When Mg2CdHgZn2Te6 [P2] (biaxially strained by +2.4% in the (001) plane, cell otherwise fixed) is calculated with PET-OMat-S (machine-learned potential) (remark: without LO-TO splitting), the highest Γ-point phonon frequency is 235 cm-1.
We ran LDA on CsRbK2OI2 [I4mm] (remark: without LO-TO splitting) and found that its highest Γ-point phonon frequency is 284 cm-1.
When Sr2Cd3O5 [Immm] (on the lattice of Sr2Zn3O5) is calculated with PET-OMat-S (machine-learned potential) (remark: without LO-TO splitting), the highest Γ-point phonon frequency is 771 cm-1.
We ran MACE-MPA-0 (machine-learned potential) on CuZn2GaTe4 [I-42m] ((100) biaxial strain, ε = -1.6%) (remark: without LO-TO splitting) and found that its highest Γ-point phonon frequency is 191 cm-1.
When KNaAg2C4N4 [P2/m] (at 8 GPa) is calculated with r²SCAN (remark: without LO-TO splitting), the highest Γ-point phonon frequency is 2228 cm-1.
We ran SevenNet-l3i5 (machine-learned potential) on Zr3CN [R-3] (remark: without LO-TO splitting) and found that its highest Γ-point phonon frequency is 539 cm-1.
We ran HISS on K2GaH5 [P4/mmm] (remark: without LO-TO splitting) and found that its highest Γ-point phonon frequency is 1534 cm-1.
We ran r²SCAN on Cs2YbCl4 [I4/mmm] ((001) biaxial strain, ε = -0.75%) (remark: without LO-TO splitting) and found that its highest Γ-point phonon frequency is 259 cm-1.
When Au3Ag4 [Immm] (uniaxial strain ∥ [010]: +3.6%, transverse dimensions constant) is calculated with r²SCAN (remark: without LO-TO splitting), the highest Γ-point phonon frequency is 133 cm-1.
We ran MACE-MPA-0 (machine-learned potential) on Sc2O2ClBr [P4mm] (remark: without LO-TO splitting) and found that its highest Γ-point phonon frequency is 559 cm-1.
We ran r²SCAN on La4PAsSb2 [P2/m] (uniaxially strained by +1% along [001]) (remark: without LO-TO splitting) and found that its highest Γ-point phonon frequency is 204 cm-1.
When Sc4TiVNi6 [C2/m] (at a pressure of 5 GPa) is calculated with PET-OMAD-S (machine-learned potential) (remark: without LO-TO splitting), the highest Γ-point phonon frequency is 298 cm-1.